DFT results

crystal; space group; case; theory; remark; result
As4LaSc3Te4; Pm; -; SCAN; doubtful: it includes the strain energy of another functional's geometry; enthalpy of formation -1.16 eV atom⁻¹
ZnBi2O4; C2/m; -; MACE-MPA-0 (machine-learned potential); -; minimum optical phonon frequency ω_min at the Γ point (imaginary modes negative) -83.88 cm-1
MnN; I4/mmm; -; PBEsol+SOC; -; calculated E_gap 0.00 eV
AgAu3Sn3; Cm; biaxial ε∥ = -1%, (100) plane; DFT (r2SCAN); -; "d_max from Sn to its first coordination shell 3.174 Å; perpendicular strain ε⊥ along the (100) normal 1.366 %"